First-principles data

[DFT-r2SCAN] hexagonal potassium silicofluoride: net magnetization = 0.00 μ_B/atom
[DFT-PBE] Rh₉Ga₅ (space group C2/m, #12): net magnetization = 0.00 μ_B/atom
[DFT-r2SCAN] MnCoGe (space group Ima2, #46): mass density = 7.97 g cm⁻³, E_hull (compound itself excluded from the hull) = -9 meV atom⁻¹, cohesive energy (E_coh) = 4.19 eV/atom, density of states at the Fermi level = 0.29 per eV per atom
[DFT-r2SCAN] silicon(IV) oxide (SiO₂) (space group F4̄3m, #216): formation energy = -2.89 eV/atom [experiment: SiO2 (phase not stated): formation enthalpy = -910.9 kJ/mol, or -3.147 eV/atom (298 K)]